CoFeSe3 (cobalt iron selenide) in Pmn21, orthorhombic by r²SCAN+rVV10 → density 5.12 g/cm³, energy above competing phases 169 meV/atom, cohesive energy 3.81 eV/atom, states at Fermi level 0.30 per eV per atom
Sn2Pd4Co2Sc5Sb3 in I-4m2, tetragonal by DFT-r2SCAN → density 7.18 g/cm³, energy above competing phases 4 meV/atom, cohesive energy 4.65 eV/atom, states at Fermi level 0.22 per eV per atom
La2BN3 in Cmcm, orthorhombic by DFT-r2SCAN → density 6.39 g/cm³, cohesive energy 6.22 eV/atom
Y2CoSe (yttrium cobalt selenide) in Cmcm, orthorhombic by DFT-r2SCAN → density 5.75 g/cm³, energy above competing phases 27 meV/atom, cohesive energy 4.94 eV/atom, states at Fermi level 0.40 per eV per atom
Ti5Ge (titanium germanide) in C2/m, monoclinic, spin polarisation off by DFT-r2SCAN → density 5.12 g/cm³, cohesive energy 4.82 eV/atom, states at Fermi level 0.95 per eV per atom
Ti3Te2 (titanium telluride) in I4/mmm, tetragonal by DFT-r2SCAN → density 5.79 g/cm³, cohesive energy 4.35 eV/atom, states at Fermi level 0.639 per eV per atom
Cu5InSe4 (copper indium selenide) in Pmc21, orthorhombic by r²SCAN+rVV10 → density 6.40 g/cm³, energy above competing phases 38 meV/atom, cohesive energy 3.68 eV/atom, states at Fermi level 0.01 per eV per atom
MgFe7V4O16 in P2/m by DFT-r2SCAN → density 4.96 g/cm³, energy above competing phases -3 meV/atom, cohesive energy 5.61 eV/atom, states at Fermi level 0.13 per eV per atom
Nb2MoO6 in P2/c by DFT-r2SCAN → density 6.19 g/cm³, energy above competing phases 25 meV/atom, cohesive energy 6.52 eV/atom
Ba3GaTiN4 in P-1 by DFT-r2SCAN → density 5.79 g/cm³, energy above competing phases 104 meV/atom, cohesive energy 4.62 eV/atom
PdB (palladium boride) in P-3m1, trigonal by DFT-r2SCAN → density 8.81 g/cm³, energy above competing phases 171 meV/atom, cohesive energy 5.18 eV/atom, states at Fermi level 0.09 per eV per atom
CoGe7 in P-3m1 by DFT-r2SCAN → density 5.99 g/cm³, energy above competing phases 32 meV/atom, cohesive energy 3.98 eV/atom, states at Fermi level 0.16 per eV per atom